* bare θ-TaN(0001), Ta termination, ordered monolayer of the amine C8H19N (R-NH2 → RNH2*, R = octyl): rev-vdW-DF2 (remark: this kind of calculation missed its lab check) packing density with the lowest energy per molecule (out of 3.84, 4.48 and 5.38) 3.84 molecules/nm²
* initially bare Al(111), then modified (added O: 21.8 per nm²), recoil ejection of AlO from the surface, kick along the outward normal to the group AlO as a whole with ligands that it shared with its neighbours, which has 4 Al-Al, 3 Al-O and 2 O-Al bonds to the surface and whose Al lies 0.66 Å below the highest atom, 0.83 nm² cell at 0 K: r²SCAN mean length of its Al-Al bonds to the surface (before the kick) 2.79 Å, mean length of its Al-O bonds to the surface (before the kick) 1.77 Å, mean length of its O-Al bonds to the surface (before the kick) 1.83 Å, Al-O bond length within the group (before the kick) 1.73 Å, total Bader charge of the group (before the kick) 0.76 e, Bader charge of the kicked Al (before the kick) 2.46 e
* molybdenum mononitride (Pnma), diffusion of interstitial platinum, axes b < c < a: r²SCAN Bader charge of Pt (at the transition state) -0.15 e, magnetic moment of Pt (at the transition state) 0 μB, relaxation volume (at the transition state) 26.3 Å³, shortest Pt-N distance (at the transition state) 1.86 Å, shortest Pt-Mo distance (at the transition state) 2.27 Å
* Ge (Fd-3m), ordered alloy with Zn on 1 of 16 Ge sites, neutral Ge15Zn cell of symmetry F-43m, in shear on (111) along [11-2], other stresses relaxed: r²SCAN true shear stress (at 1.4% shear strain) 0.44 GPa, true shear stress (at 3.5% shear strain) 1.05 GPa, true shear stress (at 7% shear strain) 2.02 GPa, true shear stress (at 10.5% shear strain) 2.99 GPa, true shear stress (at 14% shear strain) 3.81 GPa, true shear stress (at 17.5% shear strain) 4.56 GPa
* surface reaction SiH₂I₂* → SiH₂I* + I* over Si-terminated CoSi₂(111) with a preadsorbed ethylcyclopentadienyl density of 3.4 per nm², 1.49 nm² cell: harmonic transition-state theory on RPBE//rev-vdW-DF2 (remark: the layer rearranges into a higher form than its reference, and a lower one may exist; the layer has a lower arrangement that the search missed; a lower path may have been missed; no saddle, and the path may rise further) log10 of the backward rate constant in s⁻¹ (300 °C, per site at unit coverages) -11.0
* organosilica glass (SiCOH) with equimolar CH3 and Si (model composition Si₂₂C₂₂O₃₃H₆₆), reaction Si-CH3 + CH3OH → Si-OCH3 + CH4 of one molecule with one Si-CH3 bond, at one 1.84 Å bond picked for a low transition state, with the attacked Si bonded to 3 O and 1 C, and the leaving C to 3 H and 1 Si at angles of 111°, 111° and 112° to the bond: r2SCAN+rVV10 (remark: not checked against measurements; the glass is a bond-switching model) energy of the molecule beside the bond before it reacts (relative to the free gas and the empty glass) -0.57 eV
* platinum (Fm3̄m), (221)-oriented surface, unreconstructed, vicinal to (111): r2SCAN+rVV10 on rescaled PBEsol geometries (remark: not checked against measurements) work function 5.54 eV [measured: Pt (Fm-3m): work function = 5.7 eV (approximate mid-value of reported values)]
* gaseous SbHF, name: fluorohydridoantimony: binary-encounter-Bethe (BEB) theory on Hartree-Fock orbitals with an ωB97M-V threshold (remark: this method missed its lab check) peak total electron-impact ionization cross section 5.52 Å²
* C (Fd-3m), Cd on C's site, charge 0, spin 1, about C3v symmetry, nucleus: C with 4 C at 1.52 to 1.55 Å, 2.29 Å from the atom with the most spin, mean of 6 alike: r2SCAN on HSE06 geometries (remark: in a test radical the isotropic part was over 25% off the all-electron value) isotropic ¹³C hyperfine coupling a 16.8 MHz, axial ¹³C hyperfine coupling b (A∥ = a + 2b) 2.43 MHz
* lone Co adatom at a square-microfaceted A step on Pd(111): transition-state theory on r2SCAN+rVV10 with PBEsol's prefactor (remark: this method missed its lab check on barriers; the adatom is metastable, as it's lower once it enters or rearranges the surface; the slab's magnetism may be an artefact) rate per path of hopping along the step's foot (25 °C) 16000 s⁻¹, rate per path of hopping along the step's foot (100 °C) 820000 s⁻¹, rate per path of hopping along the step's foot (250 °C) 7.4e+07 s⁻¹, rate per path of hopping along the step's foot (400 °C) 8.9e+08 s⁻¹
* non-crystalline Ga-Zn oxide of metal composition Ga:Zn = 1:5, O atom (bonded to 1 Ga and 3 Zn; 3.43 Å from the defect) at interstitial H (charge -1; as a hydroxyl; nearest metals Zn at 2.4 Å, Ga at 2.4 Å, Zn at 2.5 Å, Zn at 2.7 Å and Zn at 2.7 Å): r²SCAN (remark: such values missed their lab check; a learned potential made the glass; metals trap two of the electrons, and in HSE06 such forms are almost never as stable as charge +1; includes a lasting rearrangement of the glass) quadrupole coupling C_Q of ¹⁷O 2.80 MHz, field-gradient asymmetry η 0.67
* Cu (Fm-3m), Y migration by the vacancy mechanism, on Cu's site, paired with a vacancy of Cu: optB86b-vdW on r2SCAN geometries (remark: the same calculation in r2SCAN missed its lab check on differences between solutes) activation energy of diffusion with equilibrium vacancies 1.26 eV, activation energy of diffusion at a fixed vacancy concentration 0.12 eV